Computed values

## Cu21Mn3Si3O12(PO4)5 (space group P3), temperature: 300
self-consistent phonons (a learned potential corrected by r²SCAN, on DFT's structure as the potential relaxed it when warm) results
SCPH lowest static phonon frequency of the superlattice at room temperature with an interatomic potential corrected to the r2SCAN level: 17 1/cm
lowest cell-doubling ω_static (SCPH, 300 K, r2SCAN-corrected MLP): 26 1/cm
static SCPH frequency of the lowest zone-center optical mode at room temperature using an r2SCAN-corrected MLIP: 24 1/cm
static ω of the lowest optical phonon at Γ (if polar, T = 300 K, SCPH, r²SCAN-corrected ML potential): 24 1/cm
lattice anharmonicity σ for thermal plus zero-point displacements at room temperature by SCPH with an r2SCAN-corrected machine-learning force field: 0.26
mean atomic volume at room temperature by SCPH with an r²SCAN-corrected machine-learned force field: 11.82 A^3/atom

## Nb15TcC16 (space group Im-3m), temperature: 300
self-consistent phonons (a learned potential corrected by r²SCAN, on DFT's structure as the potential relaxed it when warm) results
SCPH lowest static phonon frequency of the superlattice at room temperature with an interatomic potential corrected to the r2SCAN level: 64 1/cm
lowest cell-doubling ω_static (SCPH, 300 K, r2SCAN-corrected MLP): 64 1/cm
static SCPH frequency of the lowest zone-center optical mode at room temperature using an r2SCAN-corrected MLIP: 75 1/cm
lattice anharmonicity σ for thermal plus zero-point displacements at room temperature by SCPH with an r2SCAN-corrected machine-learning force field: 0.26
mean atomic volume at room temperature by SCPH with an r²SCAN-corrected machine-learned force field: 11.28 A^3/atom
SCPH phonon free energy at room temperature using a machine-learned potential corrected to r2SCAN: 42.4 meV per atom